{"compound": "amorphous HfO₂ surface with 6.7 nm⁻² OH, modified by OH→Cl replacement at 3.3 nm⁻²", "system": "recoil ejection of HfCl2 from the surface, 19.18 eV outward normal kick, whole HfCl₂ moiety with shared ligands, anchored by 5 Hf-O and 2 Cl-Hf bonds, Hf 3.39 Å below the highest atom, 1.19 nm² cell, 0 K, 1 trajectory", "method": "r2SCAN molecular dynamics", "remark": "may be off, as the trajectory didn't conserve energy well; a learned potential made the glass", "potential energy gained by the system at time 142.3 fs [eV]": 12.26, "potential energy gained by the system at time 184.3 fs [eV]": 12.42, "potential energy gained by the system at time 246.81 fs [eV]": 13.22, "potential energy gained by the system at time 370.31 fs [eV]": 12.35, "potential energy gained by the system at time 503.22 fs [eV]": 13.14}